Computed values

crystal, space group, case, theory, remark, result
"aqueous conversion of [RuF3(OH)(H2O)2]⁻ (octahedral, doublet) to [RuF3(OH)]⁻ (square planar, quartet)", -, stoichiometry completed with H₂O(l), PBE0-D3(BJ)/SMD//B3LYP-D4 with no outer waters, not checked against measurements, standard Gibbs free energy change at 25 °C -11.4 kJ/mol
S-doped Σ5 (001) twist grain boundary of fcc Rh, -, "substitutional at Rh site, 1.38 solute atoms/nm²", LAK + Landauer transport, the same calculation in r2SCAN missed its lab check on pure metals' clean boundaries; may not be converged, ΔγGB (specific resistance change from the clean GB) 0.069 fΩ m²; RA 0.444 fΩ m²; R̄ 51.6 %; specific Landauer conductance (per unit area) 1.162 ×10¹⁵ S/m²
CdSe, F-43m, "1/2[1-10](111) slip, slip between the closely spaced atomic planes (glide set)", HSE06 on r2SCAN geometries, not checked against measurements; the cell has little or no gap, unstable stacking fault energy γ_usf with relaxation only normal to the slip plane 1941 mJ/m²
single Hf adatom on suspended monolayer 1H (trigonal prismatic) MoS2 with one Mo site occupied by Nb, -, in its adsorbed configuration, r2SCAN+rVV10, this method missed its lab check, normal distance to the central plane of the 2D layer 3.23 angstrom
a free-standing (010) film of 6 cation layers cut from monoclinic (P21/c) Hf0.5Zr0.5O2, -, "Hf and Zr in alternate planes, with 1 NH3 taken up on each face per 27 Å² cell", r2SCAN+rVV10, the same calculation in HSE06 missed its lab check; sensitive to the arrangement of H; the k-mesh can miss a band edge, bulk-referenced ionization potential on the side with the higher vacuum level 6.67 eV; ionisation potential from the bulk valence band maximum at the lower-vacuum-level face 6.63 eV
a-InGaZnO (In:Ga:Zn = 5:1:6), -, "O atom (bonded to 2 In, 1 Ga and 1 Zn; 3.80 Å from the defect) at interstitial H (charge -1; as H on metal; nearest metals In at 2.1 Å, In at 2.2 Å, In at 2.2 Å, In at 2.9 Å and Zn at 2.9 Å)", DFT (r2SCAN), "not checked against measurements; a learned potential made the glass; usually not the lowest form at this charge; without the cell's charged background, about 0.2 eV higher per unit of positive charge; with the core hole its sign may differ", initial-state contribution to the O 1s binding energy shift from the average over O atoms in the defect-free film 0.01 eV; change in the atom's initial-state O 1s binding energy on introducing the defect -0.05 eV
wurtzite AlN alloyed with Sc at 8.33% of the cation sites, -, "(0001) film, +1% biaxial strain, one Al44Sc4N48 SQS", DFT (LDA), not checked against measurements, a 3.157 angstrom; lattice parameter c 4.911 angstrom
isolated system of one neutral nickel atom and one neutral osmium atom, -, "lowest state identified, atoms colliding head-on, vs. initial relative kinetic energy", scalar-relativistic CCSD(T), "not checked against measurements; lacks spin-orbit coupling, which matters here", closest-approach distance at 30 eV 1.303 angstrom; closest-approach distance at 100 eV 1.069 angstrom
gas-phase reaction HfCl3(NHEt) → HfCl3(NH2) + C2H4, -, -, r2SCAN-D4//PBE0-D3(BJ), not checked against measurements, "ΔH^‡(298 K), single step 286.0 kJ/mol"
an isolated pair of neutral Ne and Mn atoms, -, lowest electronic state found, scalar-relativistic r2SCAN, -, E_HOMO at R = 0.4 Å -4.49 eV; E_HOMO at R = 0.45 Å -4.67 eV; E_HOMO at R = 0.5 Å -4.78 eV; E_HOMO at R = 0.6 Å -4.82 eV; E_HOMO at R = 0.7 Å -4.64 eV; E_HOMO at R = 0.8 Å -4.26 eV
gas-phase dissociative electron attachment e⁻ + SiH2(nPr) → SiH2 + nPr⁻, -, -, CCSD(T)//ωB97X-D3(BJ), not checked against measurements, thermodynamic energy threshold E_thr at 0 K 2.62 eV
formation of SnCl3 and HCl from SnCl4 and a free H atom via gas-phase abstraction, -, -, CCSD(T)//ωB97X-D3(BJ), -, heat of reaction ΔH at 298 K -75.4 kJ/mol